Calculated properties

| compound | case | method | remark | result |
|---|---|---|---|---|
| gas-phase reaction SiH2Br2 → SiBr2 + H2 | - | ωB97M-V//PBE0-D3(BJ) | not checked against measurements | reaction enthalpy at 298 K 135.8 kJ/mol |
| gas-phase abstraction Ru(C6H6)(chd) + OH → Ru(cyclo[CH2CHCHCHCHCH])(C6H6) + H2O | chd: 1,3-cyclohexadiene | PBE0-D3(BJ)//ωB97X-D3(BJ) | the same calculation in ωB97M-V missed its lab check on transition metals' reaction enthalpies | reaction enthalpy at 298 K -130.5 kJ/mol |
| gas-phase reaction BH2(NEtMe) → BH + HNEtMe | - | CCSD(T)//PBE0-D3(BJ) | not checked against measurements | reaction enthalpy at 298 K 490.4 kJ/mol |
| gas-phase reaction SeH(OEt) → SeH2 + MeCHO | - | CCSD(T)//PBE0-D3(BJ) | not checked against measurements | reaction enthalpy at 298 K -44.1 kJ/mol |
| gas-phase reaction MoF5 → MoF4 + F | - | RPBE//PBE0-D3(BJ) | - | reaction enthalpy at 298 K 408.1 kJ/mol |
| gas-phase reaction SiH3(iBu) → SiH4 + Me2C=CH2 | - | ωB97M-V//PBE0-D3(BJ) | not checked against measurements | reaction enthalpy at 298 K 102.6 kJ/mol; Gibbs energy of reaction at 298 K and 1 bar 62 kJ/mol; Gibbs energy of reaction at 500 K and 1 bar 34 kJ/mol; Gibbs energy of reaction at 700 K and 1 bar 6 kJ/mol |
| gas-phase conversion of (C5H5)Ni(allyl) to (C5H5)NiH by AlH3 with release of AlH2(CH2CHCH2) | - | ωB97M-V//ωB97X-D3(BJ) | not checked against measurements | reaction enthalpy at 298 K 69.2 kJ/mol; Gibbs energy of reaction at 100 °C and 1 bar 47.1 kJ/mol; Gibbs energy of reaction at 200 °C and 1 bar 41.0 kJ/mol; Gibbs energy of reaction at 300 °C and 1 bar 34.8 kJ/mol; Gibbs energy of reaction at 400 °C and 1 bar 28.5 kJ/mol |
| MoOCl4 + N2H4 → MoO(NH2NH)Cl3 + HCl (gas-phase protonolysis) | - | CCSD(T)//ωB97X-D3(BJ) | the same calculation in ωB97M-V missed its lab check on transition metals' reaction enthalpies | reaction enthalpy at 298 K -67.1 kJ/mol |
| gas-phase reaction Zn(C2H5)(acac) → Zn(C2H5)(CH3) + CH3C(O)CHCO | acac: acetylacetonate | ωB97M(2)//PBE0-D3(BJ) | not checked against measurements | reaction enthalpy at 298 K 225.4 kJ/mol |
| the gas-phase ligand exchange Rh(CH2CHCH2)3 + Al(C2H5)3 → Rh(CH2CHCH2)2(C2H5) + Al(CH2CHCH2)(C2H5)2 | - | PBE0-D3(BJ)//ωB97X-D3(BJ) | not checked against measurements | reaction enthalpy at 298 K 37.8 kJ/mol |
| the gas-phase reaction GeH3(OEt) → GeH4 + MeCHO | - | CCSD(T)//PBE0-D3(BJ) | not checked against measurements | reaction enthalpy at 298 K 80.5 kJ/mol |
| gas-phase ligand exchange Ru(C2H5)Cp(CO)2 + AlCl3 → Ru(C2H5)Cl(CO)2 + AlCpCl2 | - | PW6B95-D3(BJ)//ωB97X-D3(BJ) | not checked against measurements | reaction enthalpy at 298 K 137.5 kJ/mol |
| the gas-phase reaction Mo(C6H6)(CO)3 → Mo(CO)3 + C6H6 | - | rev-vdW-DF2//PBE0-D3(BJ) | not checked against measurements | reaction enthalpy at 298 K 243.6 kJ/mol |
| gas-phase reaction PtO2 → PtO + O | - | optB88-vdW//PBE0-D3(BJ) | not checked against measurements | reaction enthalpy at 298 K 522.3 kJ/mol |
| the gas-phase reaction WOCl3 → WOCl2 + Cl | - | r2SCAN+rVV10//PBE0-D3(BJ) | a ground state's spin is unsure | reaction enthalpy at 298 K 378.7 kJ/mol |
| gas-phase ligand exchange Pt(MeCp)(CH3)3 + AlI3 → Pt(MeCp)(CH3)2I + Al(CH3)I2 | - | r2SCAN-D4//ωB97X-D3(BJ) | not checked against measurements | reaction enthalpy at 298 K 14.7 kJ/mol |
| gas-phase reaction CF2CCHCCF → CF2CCCCF + H | - | ωB97M(2)//PBE0-D3(BJ) | - | reaction enthalpy at 298 K 347.4 kJ/mol |
| gas-phase reaction ZrCl4 → ZrCl3 + Cl | - | RPBE//PBE0-D3(BJ) | not checked against measurements | reaction enthalpy at 298 K 454.7 kJ/mol |
| gas-phase reaction CoCp(CO)2 + SiCl(OSiH3)3 → CoCl(CO)2 + Si(OSiH3)3(cyclo[CHCHCHCHCH]) | second reactant: a molecular model of a chloride; surface modeled: silica | PBE0-D3(BJ)//ωB97X-D3(BJ) | not checked against measurements | reaction enthalpy at 298 K 101.2 kJ/mol |
| gas-phase reaction PH2(tBu) → PH + isobutane | - | r2SCAN-D4//PBE0-D3(BJ) | not checked against measurements | reaction enthalpy at 298 K 187.4 kJ/mol |
| the gas-phase reaction Zn(OiPr)2 + NH3 → Zn(NH2)(OiPr) + iPrOH | - | ωB97M-V//PBE0-D3(BJ) | not checked against measurements | reaction enthalpy at 298 K 17.4 kJ/mol; Gibbs energy of reaction at 298 K and 1 bar 7 kJ/mol; Gibbs energy of reaction at 500 K and 1 bar -3 kJ/mol; Gibbs energy of reaction at 700 K and 1 bar -13 kJ/mol |
| the gas-phase reaction MoOBr4 + NH3 → MoOBr3(NH2) + HBr | - | ωB97M-V//PBE0-D3(BJ) | not checked against measurements | reaction enthalpy at 298 K 18.4 kJ/mol; Gibbs energy of reaction at 298 K and 1 bar 15 kJ/mol; Gibbs energy of reaction at 500 K and 1 bar 11 kJ/mol; Gibbs energy of reaction at 700 K and 1 bar 7 kJ/mol |
| exchange reaction SiCl4(g) + SiH(CH3)3(g) → SiHCl3(g) + SiCl(CH3)3(g) | - | r2SCAN-D4//ωB97X-D3(BJ) | not checked against measurements | reaction enthalpy at 298 K -27.2 kJ/mol |
| gas-phase reaction As(OEt)3 + H2O → As(OH)(OEt)2 + EtOH | - | PBE0-D3(BJ) | not checked against measurements | reaction enthalpy at 298 K 0.9 kJ/mol; reaction entropy at 298 K and 1 bar 27 J/(mol K) |